First-principles data

## an extra Zr atom in amorphous HfO2, charge +4, mean over cells
r²SCAN results
remark: a learned potential made the glass
Bader charge of Zr (at the start of migration): 2.66 e
net spin moment (at the start of migration): 0.0 μB
distance from Zr to its nearest atom (at the start of migration): 2.01 Å
strain energy of the glass (at the start of migration): 8.00 eV

## o-Hf0.5Zr0.5O2 layer with TiN(111) contacts on both sides and a surplus of 5.6 O atoms per nm², Zr atom (bonded to 7 O at 2.06 to 2.71 Å and 1 N at 2.07 Å; bonded to the added N; 5.3 Å into the orthorhombic Hf0.5Zr0.5O2 from the electrode's outer plane that the polarization points towards) at N on O's site (4.0 Å into the orthorhombic Hf0.5Zr0.5O2 from the electrode's outer plane that the polarization points towards) in a stack
r²SCAN results
remark: one small model of the interface; the oxide has a head-to-head domain wall
Bader charge of Zr (ground state): 2.50 e